Simulation summary

Si(110) with a single fluorine atom chemisorbed on each first-layer silicon atom, etch step (*Si)(*SiF)SiF2 + HF(g) → (*SiF)SiF3 + *SiH (HF breaking the Si-Si back bond; once the site has reacted with 1 F2), 1.25 nm² cell
functional: transition-state theory on r2SCAN+rVV10
remark: this method missed its lab check on barriers
log₁₀ of the barrier-crossing rate (s⁻¹ per free site) from the gas phase at 25 °C and 1 Torr: -15.3
log₁₀ of the barrier-crossing rate (s⁻¹ per free site) from the gas phase at 250 °C and 1 Torr: -7.8
log₁₀ of the barrier-crossing rate (s⁻¹ per free site) from the gas phase at 600 °C and 1 Torr: -3.6
log base 10 of the per-second reaction rate constant of the adsorbed species at 25 °C: -11.0
log base 10 of the per-second reaction rate constant of the adsorbed species at 250 °C: -1.4
log base 10 of the per-second reaction rate constant of the adsorbed species at 600 °C: 3.7

amorphous Si3N4 with 4.3 NH2 and 4.3 NH per nm², reaction N-H* + HfCp(NMe2)3 → N-Hf(C5H5)(NMe2)2* + HNMe2 (HfCp(NMe2)3 = (cyclopentadienyl)tris(dimethylamido)hafnium) at a full inhibitor layer of methanesulfonic acid (bound by MeSO3H + NH2* → CH3SO3* + NH3; 3.4 per nm²), 1.16 nm² cell, gas at 10 Pa
functional: transition-state theory on HSE06-D3(BJ)//r2SCAN+rVV10
remark: not checked against measurements; a spectator ligand has slipped on or left its metal; from a constrained structure, not a true saddle; its edge-sharing tetrahedra may be unusually reactive; one patch of a glass that a learned potential made; the slab has a lower form; with estimated vibrations
log10 of the net rate per site in s⁻¹ at 150 °C, for this reaction in the absence of competing ones: -26.2
log10 of the net rate per site in s⁻¹ at 250 °C, for this reaction in the absence of competing ones: -22.0
log10 of the net rate per site in s⁻¹ at 350 °C, for this reaction in the absence of competing ones: -19.1

gas-phase reaction BCl2(OiPr) → BCl2(OH) + propene
functional: PBE0-D3(BJ)
remark: not checked against measurements
reaction enthalpy at 298 K: 76.6 kJ/mol
reaction entropy at 298 K and 1 bar: 173 J/(mol K)

hydroxylated m-ZrO2(-111), bridging OH coverage 4.5 nm⁻², full inhibitor layer of pyridine (bound by pyridine → pyridine*), 1.33 nm² cell, 3.8 molecules per nm²
functional: r2SCAN+rVV10
remark: this layer may not form
mean surface-adsorbate N-Zr bond length: 2.50 Å
mean fragment charge (Bader) for the largest adsorbed piece of a molecule: 0.03 e
change in the surface-normal dipole moment per cell compared with the uninhibited surface, positive if its positive end is on the vacuum side: 1.62 e Å

hydroxylated (-111) face of monoclinic-phase HfO2 with singly coordinated OH at 2.3 nm⁻² and bridging OH at 2.3 nm⁻², band of the C-H stretch of CH bonded to two C (5 modes per cell) at the reacting site after the step OH* + aniline → NHPh* + H2O, 1.3 nm² cell
functional: rev-vdW-DF2
remark: such values missed their lab check in r2SCAN+rVV10; the product may have lower forms
intensity-weighted centroid of the harmonic frequencies: 3072 cm-1

clean TiN(100), reaction RuO4 → RuO3* + O* at a full inhibitor layer of isopropanol (bound by iPrOH → C3H7O* + ½ H2; 5.0 per nm²), less one molecule per cell,, 1.78 nm² cell, gas at 10 Pa
functional: transition-state theory on rev-vdW-DF2//r2SCAN+rVV10
remark: not checked against measurements; from a constrained structure, not a true saddle; its electronic state is in doubt; with estimated vibrations
log10 γ (γ = reaction probability per collision) at 250 °C: 0.0

amorphous phase of In-Ga-Zn-O with 2:2:1 cation stoichiometry, O atom (bonded to 2 In and 1 Ga; 3.07 Å from the defect) at interstitial H (charge -1; as H on metal; nearest metals In at 1.8 Å, In at 1.9 Å, Ga at 2.7 Å, Ga at 3.2 Å and In at 3.4 Å)
functional: HSE06 on r2SCAN geometries
remark: such values missed their lab check; a learned potential made the glass; usually not the lowest form at this charge
C_Q(¹⁷O): 5.55 MHz

gas-phase reaction SiF3(OtBu) → SiF2(OtBu) + F
functional: a collision-limit estimate on CCSD(T)//PBE0-D3(BJ)
remark: not checked against measurements
log10(k∞,max/s⁻¹) at 200 °C: -58.3
log10(k∞,max/s⁻¹) at 300 °C: -45.0
log10(k∞,max/s⁻¹) at 400 °C: -35.7

gas-phase reaction TiCl4(NMe3) → TiCl4 + NMe3
functional: a collision-limit estimate on ωB97M(2)//PBE0-D3(BJ)
remark: not checked against measurements
log10(k∞,max/s⁻¹) at 200 °C: 10.7
log10(k∞,max/s⁻¹) at 300 °C: 12.1
log10(k∞,max/s⁻¹) at 400 °C: 13.1

an adlayer of NH on Si-terminated PtSi(011) (axes b < a < c), 1.58 nm² cell
functional: RPBE//rev-vdW-DF2
remark: not checked against measurements; the surface itself rearranges; at best metastable in rev-vdW-DF2; lies above a mixture of thinner and denser layers in rev-vdW-DF2
average formation energy per adsorbed species at 11.4 per square nanometre, relative to NH3 and H2 in the gas phase: 0.95 eV
average formation energy per adsorbed species at 12.0 per square nanometre, relative to NH3 and H2 in the gas phase: 0.94 eV

cleavage of the Si–O bond by aqueous H2F3⁻ in the SiF3-OSi(OH)3 cluster model of SiO2, 3 further explicit waters, etchant at 1 mol/L, associative path
functional: PBE0-D3(BJ)/SMD//B3LYP-D4
remark: this method missed its lab check; the change with temperature is unreliable
common logarithm of the transition-state theory (TST) rate per bond per second in 1 molar etchant at 80 °C: 8.8

cubic Ge (germanium) in Fd-3m, cubic, under a constant hydrostatic pressure of 8 GPa, in shear on (111) along [11-2], other stresses relaxed, stress and strain counted from the hydrostatic state
functional: PBEsol
remark: not checked against measurements
τ_ideal (true shear stress, first peak): 4.13 GPa
engineering shear strain at peak shear stress: 21 %

adsorbate-free Co(0001), surface Co atom (bonded to 9 Co, and to C of the adsorbate; 0.1 Å above the adsorbate-free surface's top heavy atom; one of 3 alike) beside reacted GaEt3 (split into C4H10Ga (on Co) and C2H5 (on Co)), coverage 1.19 per nm²
functional: RPBE ΔSCF on r2SCAN+rVV10 geometries
remark: its lab check passed, but had no case like this; other products may be lower; about the mean of a spin-split line
Co 2p3/2 chemical shift referenced to the substrate's own Co 2p3/2 line: -0.12 eV

clean tungsten (110) surface, reaction HfCl4 → HfCl3* + Cl* at a full inhibitor layer of methanesulfonic acid (bound by MeSO3H → CH3SO3* + ½ H2; 6.1 per nm²), less one molecule per cell,, 1.48 nm² cell, gas at 10 Pa
functional: transition-state theory on r2SCAN+rVV10
remark: not checked against measurements; from a constrained structure, not a true saddle; the inhibitors move aside, over an unknown barrier; the top may be a constrained point on the way into the layer; with estimated vibrations
Arrhenius activation energy referenced to the adsorbed state at 250 °C: 0.62 eV
log10 of the first-order pre-exponential factor for reaction of the adsorbed species in s⁻¹ at 250 °C: 13.5
lg(k/s⁻¹) for the reaction starting from the adsorbed state, 250 °C: 7.5
log10 of the rate constant of the reverse reaction in s⁻¹ at 250 °C: 6.2
log₁₀ of the forward reaction rate per surface site (s⁻¹) at 250 °C, back reaction ignored: 4.1

a shorted capacitor of tetragonal (P4mm) PbTiO3 (001) between Pt(001) electrodes, 17 cation planes thick, ending in PbO, fcc Pt strained to fit the film, abrupt single-domain model, with Ca in place of all the outermost cations at its top interface
functional: TASK on r2SCAN+rVV10 geometries
remark: not checked against measurements; carriers spilled into the film in r2SCAN+rVV10, so barriers and fields reflect a pinned band edge, not the interface
change in mean electron barrier of both interfaces on polarization reversal (Pup − P_down): -1.11 eV

Mo((CH3)3CN)2(N(CH3)2)2 adsorbed on Mo(110) precovered with 4.6 O per nm², 1.75 nm² cell
functional: rev-vdW-DF2
shortest bond from adsorbate Mo to surface Mo: 2.66 Å
minimum bond length from adsorbed-species nitrogen to surface molybdenum: 1.95 Å
d_C–C of the adsorbed species: 1.54 Å
largest Mo-N bond length inside the adsorbate: 2.19 Å
largest C-N bond length inside the adsorbate: 1.50 Å